When randomly distributed Co_Ni substitutional defects in orthorhombic nickel monosilicide [Pnma] (24% of Ni sites, equivalent to 12.0 per 100 total lattice sites, no thermal vibrations, isotropic average) is calculated with r2SCAN + Kubo-Greenwood on PBEsol geometries (remark: over 15% unsure, as the sampled cells differ), the residual resistivity is 29.9 μΩ cm and the residual resistivity per defect concentration is 2.5 μΩ cm per % of sites.
We ran r2SCAN+rVV10 on rescaled rev-vdW-DF2 geometries on outward N diffusion at the Si-terminated (112) surface of tetragonal WSi2 (1.2 N nm⁻², initial state: lowest-energy site 2.15–4.3 Å deep, final state: lowest-energy site ≤ 2.15 Å deep) (remark: not checked against measurements; not the effective barrier, as the route passes a lower minimum that would trap the atom) and found that its energy of the saddle point relative to the starting site (without zero-point energy) is 0.43 eV.
We ran hybrid DFT (HSE06) on an O-vacancy defect close to the Al2O3-on-InAs(001) interface (InAs termination: In) (1.1 Å into the amorphous Al2O3 from interface 2, the lower cation-terminated (001) face of InAs against Al2O3, at a site bonded to 2 Al + 1 In) (remark: one site in one model) and found that its net spin moment (charge state +2) is 0.00 μB and its shortest distance across the vacancy, Al-In (charge state +2) is 3.42 Å.
When the breaking of the silicon-silicon bond in Si(SiH3)F2-SiH3 (a molecular model of silicon) by the OH⁻ ion in water (no added explicit water, 1 mol L⁻¹ etchant, associative reaction path) is calculated with PBE0-D3(BJ)/SMD//B3LYP-D4 (remark: this method missed its lab check; in ωB97M-V/SMD it lies below a neighboring minimum, so is no barrier from that side; with so few waters the separated reactants lie too high, so the etchant seems too reactive), the Gibbs energy of the third transition state relative to the separated reactants (H transfer, 25 °C) is -89.3 kJ/mol.
When C on O's site next to Ga on Zr's site in monoclinic ZrO2 [P21/c] (charge +3, on the O site with 3 Zr at 2.05 to 2.16 Å, atom: Ga with 1 C at 1.92 Å and 4 O at 1.92 to 2.00 Å, part of the defect) is calculated with PBEsol ΔSCF on r2SCAN geometries (remark: such values missed their lab check, which had only other elements), the core-level Ga 2p binding-energy shift (relative to Ga on Zr's site at charge -1) is 0.57 eV.
When the band of the Si-Cl stretch of Cl bonded to Si (mixed with the symmetric Mo-Si stretch of Si bonded to Cl and three Mo; one mode per cell) at the reacting site after the step SiH2Cl2 → SiH2Cl* + Cl* on clean Mo(110) surface (cell area 1.1 nm²) is calculated with DFT (PBEsol) (remark: such values missed their lab check in r2SCAN+rVV10; the product may have lower forms), the harmonic wavenumber is 582 cm-1.
When Zr on Hf's site next to interstitial N in monoclinic HfO2 [P21/c] (charge 0, spin 1/2, about C1 symmetry, nucleus: N with 1 O at 1.38 Å, 2 Hf at 2.18 to 2.21 Å and 1 Zr at 2.73 Å, part of the defect and with the most spin) is calculated with hybrid DFT (HSE06) (remark: this charge is never the stable one), the isotropic ¹⁴N hyperfine coupling a is 24.0 MHz, the axial ¹⁴N hyperfine coupling b (A∥ = a + 2b) is 37.4 MHz, the quadrupole coupling eQVzz/h of ¹⁴N is -6.24 MHz, the field-gradient asymmetry η is 0.64, the net spin on the atom (in its Voronoi cell) is 0.698 electrons and the net s spin on the atom (in its PAW sphere) is 0.017 electrons.
We ran ωB97M(2) with measured sublimation enthalpies on the reaction Ni(CH2CHCH2)Cp(g) + 1/3 HCHO(g) → Ni(s) + 5/3 CpH(g) + 1/3 H2O(g) (remark: the same calculation in ωB97M-V missed its lab check) and found that its reaction enthalpy at 298 K is 0.74 eV.
We ran DFT (r2SCAN) on gallium diffusing by the vacancy mechanism in orthorhombic dinickel silicide [Pnma] (at a Ni lattice site with a paired Ni vacancy, cell axes ordered b < a < c) (remark: not checked against measurements) and found that its solute-vacancy binding energy (positive if they attract) is 0.23 eV.
We ran DFT (PBEsol) on the band of the B-B stretch of BH2 bonded to B (mixed with the skeletal bend at Si bonded to B and three Si; one mode per cell) at the reacting site after the step Si-H* + B2H6 → Si-B2H5* + H2 on H/Si(100)-(2×1) at 1 ML coverage (one H on each dimerized Si) (cell area 1.2 nm²) (remark: not checked against measurements; the product may have lower forms; rough, from few k-points) and found that its infrared intensity (per cell, summed over both in-plane directions) is 0.7 km/mol.
We ran r2SCAN+rVV10//rev-vdW-DF2 on the reaction Al(dmap)Cl* → Al(dmap)* + Cl* on Al-terminated Ni2Al3(10-11) (dmap: 1-dimethylamino-2-propoxide) (remark: the same calculation in rev-vdW-DF2 missed its lab check; an earlier saddle may be higher) and found that its activation barrier from the adsorbed reactant is 0.38 eV.
When randomly distributed Re_Ir substitutional defects in cubic iridium [Fm-3m] (defect-to-lattice-site ratio 2.9:100) is calculated with DFT (PBEsol), the typical distance from Re to the nearest Re is 4.48 Å, the typical distance from Re to the nearest Ir is 2.68 Å and the typical distance from Ir to the nearest Ir is 2.70 Å.
We ran DD-PBE0 on HSE06 geometries on interstitial Rh in alpha-Al2O3 [R-3c] (charge +2, spin 1/2, about Ci symmetry, nucleus: Rh with 6 O at 2.01 to 2.16 Å and 2 Al at 2.27 to 2.28 Å, part of the defect and with the most spin) (remark: transition-metal guests' couplings missed their lab check; the orbital term is left out, and may be large) and found that its isotropic ¹⁰³Rh hyperfine coupling a is 50.1 MHz and its axial ¹⁰³Rh hyperfine coupling b (A∥ = a + 2b) is -25.1 MHz.
We ran hybrid DFT (HSE06) on nickel replacing arsenic in monoclinic diarsenic triselenide [P21/c] (3-fold Se-coordinated 4e site, d_avg = 2.42 Å, each μ fixed at its elemental-phase value) (remark: a hybrid suits this metal reservoir poorly; not checked against measurements) and found that its formation energy with Fermi level in mid gap is -0.07 eV, its most stable charge with Fermi level in mid gap is -1 e, its formation energy with Fermi level at valence band top (charge +1) is 0.30 eV, its formation energy with Fermi level at valence band top (charge 0) is 0.42 eV and its formation energy with Fermi level at valence band top (charge -1) is 0.95 eV.
When bismuth replacing phosphorus in zincblende boron monophosphide (at the chemical-potential limit giving the lowest formation energy, Δμ(Bi) = 0 eV, Δμ(P) = -0.7 eV (elemental references)) is calculated with r2SCAN with HSE06 band edges (remark: not converged with the cell's size; the defect may not keep this charge in a larger cell; not checked against measurements), the formation energy with Fermi level at valence band top (charge +2) is 4.15 eV and the formation energy with Fermi level at valence band top (charge +1) is 3.63 eV.
When the band of the skeletal bend at C bonded to three C, Pt and Ru (mixed with the skeletal bend at CH bonded to two C and Pt; Ru-C stretch of CH2 bonded to C and Ru; the 3rd highest in wavenumber of 4 such; one mode per cell) at the reacting site after the step Pt(MeCp)Me3 → C9H15Pt* + H* (Pt(MeCp)Me3 dissociates at a C-H bond of the ring's methyl) on Ru(0001), with a quarter layer of O in hcp hollows (2×2) (1.0 nm² cell) is calculated with rev-vdW-DF2 (remark: not checked against measurements; the product may have lower forms), the infrared intensity (per cell, field normal to the surface) is 3.8 km/mol.
When the reaction CoCp(CO)2* → Co(cyclo[CCHCHCHCH])(CO)2* + H* on Co/Si-terminated CoSi(100) precovered with 6.4 Cl per nm² (surface cell area 1.56 nm²) is calculated with harmonic transition-state theory on rev-vdW-DF2 (remark: this method missed its lab check on clean surfaces' barriers; the surface itself rearranges; the layer rearranges into a higher form than its reference, and a lower one may exist; may be too fast, as any rise to the separated fragments isn't counted), the log10 of the forward rate constant in s⁻¹ (200 °C) is 5.9, the log10 of the forward rate constant in s⁻¹ (300 °C) is 7.1 and the log10 of the forward rate constant in s⁻¹ (400 °C) is 8.0.
When a titanium vacancy in rutile (titanium(IV) oxide) (M_tot = 0 μ_B at q = -2, M_tot = 1 μ_B at q = -3, metastable state at q = -3) is calculated with DD-r2SCAN + one-dimensional multiphonon theory with HSE06 coupling (remark: one charge is never the lowest (negative U); the carrier moves to other atoms on the way, and a lower barrier may exist; depends on the cell's size; such values missed their lab check badly, and real capture can be far faster), the direct multiphonon capture cross-section at 300 K (electron capture at charge -2) is 4.2e-14 cm².
When the ligand transfer F* + AlCl(CH3)2 → CH3* + AlFCl(CH3), which hands CH3 to a top Sc atom (originally bonded to 5 F; already with 1 CH3 in place of as many F) on ScF3(100) at its fivefold site (1.62 nm² surface cell) is calculated with HSE06-D3(BJ)//r2SCAN+rVV10 (remark: not checked against measurements; a state may be metastable), the reaction energy (from the separated reactants to the separated products, in the surface's lowest form found) is 1.28 eV.
When bulk GaAs (F-43m) in which Zr substitutes for 6.25% of the Ga (N_Zr = 1.4×10²¹ cm⁻³) (regularly spaced neutral dopants, constrained to the pristine r2SCAN cell, no SO coupling) is calculated with DFT (r2SCAN) (remark: not checked against measurements), the calculated change in the band gap on doping (between the host-like band edges) is 0.349 eV.
We ran r2SCAN+rVV10 on the etch step (*Ge)SiCl3 + HF(g) + H2O(g) → *GeH + H2O(g) + SiCl3F(g) (HF breaking the last Si-Ge back bond, with H2O as the proton's relay) on Ge(111) surface with each topmost Ge atom bonded to one H atom (1.25 nm² surface cell) and found that its zero-point correction to the activation barrier (from the adsorbed state) is 0.00 eV, its zero-point correction to the transition-state energy (relative to the separated reactants) is 0.14 eV, its zero-point correction to the co-adsorption energy of both molecules before reaction is 0.15 eV and its zero-point correction to the reaction energy (from the separated reactants to the separated products) is 0.01 eV.
When H interstitial near the amorphous HfO2/amorphous SiO2 interface (3.4 Å from interface 1 in a-SiO2, bonded to 1 O for q = +1 and to 1 Si for q = -1) is calculated with hybrid DFT (HSE06) (remark: one site in one model; this method missed its lab check; includes rebonding), the mass-weighted displacement ΔQ between the charge states (+1/-1) is 14.9 amu^½ Å.
When an In atom (bonded to 5 O; 2.84 Å from the defect) at interstitial H (charge -1; as H on metal; nearest metals Zn at 1.7 Å, In at 1.8 Å, In at 2.8 Å, In at 2.8 Å and Ga at 3.4 Å) in amorphous In-Ga-Zn oxide (In:Ga:Zn = 3:1:2) is calculated with HSE06 on r2SCAN geometries (remark: such values missed their lab check, which had only other elements; a learned potential made the glass; usually not the lowest form at this charge), the quadrupole coupling C_Q of ¹¹⁵In is -358 MHz.
We ran r2SCAN on r2SCAN+rVV10 geometries on an O atom (in Cl2OV; bonded to V) of the adsorbed product of the step N-H* + VOCl3 → N-VOCl2* + HCl on NH2- and NH-covered beta-phase Si3N4(0001) (6.0 and 6.0 per nm², respectively) (adsorbed at an areal density of 0.67/nm²) (remark: the product may have lower forms) and found that its Bader charge of O (ground state) is -0.76 e.